Simulation summary

Calculations on an Al3InP4 film of thickness 1 µm and doping density 3 × 10^16 cm^-3 with VASP (PBE) yield a BV of 53.8 V, an impact-ionization threshold energy of electrons Eth,e of 2.89 eV and an electron drift velocity at breakdown of 0.682 10⁷ cm/s.

Calculations on 4H-SiC (thickness 10 µm, doping 2e15 cm⁻³) with VASP (PBE) yield a BV of 1530 V, an electron drift velocity at breakdown of 0.888 10⁷ cm/s and a threshold energy for hole-initiated impact ionization of 3.27 eV.

With VASP (mBJ), we obtain for a 1-µm-thick In2AsP layer doped at 2 × 10¹⁵ cm⁻³ a BV of 38.2 V, a log10 of the tunneling current density at breakdown of -6.16 A/cm², an impact-ionization threshold energy of electrons Eth,e of 3.02 eV, an electron drift velocity at breakdown of 0.460 10⁷ cm/s and a field giving 10⁴ impact ionizations per hole per centimeter of 0.359 MV/cm.

Calculations on 7 µm of 3C-AlGa3N4, doped to 1e16 cm⁻³ with Quantum ESPRESSO (PBE) yield a BV of 892 V, a log10 of the tunneling current density at breakdown of -6.30 A/cm², an E(αn = 10⁴ cm⁻¹) of 2.53 MV/cm and a threshold energy for hole-initiated impact ionization of 3.27 eV.

With PBE bands corrected to HSE06 with PBE electron-phonon scattering, in energy-diffusion and device equations, we obtain for 3.3 µm of 3C-BN, doped to 7e15 cm⁻³ a BV of 1350 V.

With VASP (PBE), we obtain for a Ga4P3Sb film of thickness 0.8 µm and doping density 1 × 10^16 cm^-3 a BV of 19.7 V, a log10 of the tunneling current density at breakdown of 1.77 A/cm², an electron drift velocity at breakdown of 0.657 10⁷ cm/s and a field giving 10⁴ impact ionizations per hole per centimeter of 0.244 MV/cm.

Calculations on a 2.5-µm-thick AlGa3P4 layer doped at 8 × 10¹⁵ cm⁻³ with diode avalanche simulation with ionisation coefficients from HSE06-matched PBE bands and PBE phonons yield a BV of 112 V.

With Quantum ESPRESSO (PBE), we obtain for GaP (3C polytype, 20 µm layer, dopant conc. 5E+15 cm⁻³) a BV of 134 V, an E_max at breakdown of 0.439 MV/cm, an E(αn = 10⁴ cm⁻¹) of 0.478 MV/cm and an electron drift velocity at breakdown of 0.735 10⁷ cm/s.

Calculations on a 0.95-µm-thick InP layer doped at 1 × 10¹⁵ cm⁻³ with diode avalanche simulation with ionisation coefficients from HSE06-matched PBE bands and PBE phonons yield a BV of 44.5 V.

With VASP (mBJ), we obtain for a GaIn3P4 film of thickness 1 µm and doping density 3 × 10^16 cm^-3 a BV of 53.0 V, a log10 of the tunneling current density at breakdown of -16.2 A/cm² and a field giving 10⁴ impact ionizations per hole per centimeter of 0.541 MV/cm.

Calculations on a 20-µm-thick wurtzite Al2AsP drift layer doped at 4×10¹⁵ cm⁻³ with VASP (PBE) yield a BV of 308 V and a threshold energy for hole-initiated impact ionization of 2.66 eV.

Calculations on Ga3InN4 (wurtzite, doping 1E+16 cm⁻³, layer thickness 10 µm) with VASP (PBE) yield a BV of 325 V, a log10 of the tunneling current density at breakdown of 2.70 A/cm², an electron drift velocity at breakdown of 1.20 10⁷ cm/s and a threshold energy for hole-initiated impact ionization of 2.06 eV.

Calculations on AlN (wurtzite, doping 1E+16 cm⁻³, layer thickness 3 µm) with VASP (PBE) yield a BV of 1630 V, an E_max at breakdown of 5.74 MV/cm, a log10 of the tunneling current density at breakdown of -4.98 A/cm² and an electron drift velocity at breakdown of 0.844 10⁷ cm/s.

With Quantum ESPRESSO (PBE), we obtain for BP (3C polytype, 20 µm layer, dopant conc. 5E+15 cm⁻³) a BV of 249 V, an E_max at breakdown of 0.692 MV/cm, an E(αn = 10⁴ cm⁻¹) of 0.762 MV/cm and an electron drift velocity at breakdown of 1.32 10⁷ cm/s.

With VASP (mBJ), we obtain for GaN (3C polytype, 10 µm layer, dopant conc. 2E+15 cm⁻³) a BV of 1630 V.

With VASP (mBJ), we obtain for a 1-µm-thick AlP layer doped at 1 × 10¹⁵ cm⁻³ a BV of 67.8 V and an impact-ionization threshold energy of electrons Eth,e of 3.83 eV.